First-principles data

With r2SCAN, we obtain for V_O^{×} in cubic scandium sesquioxide (O-rich) a defect formation energy of 6.99 eV.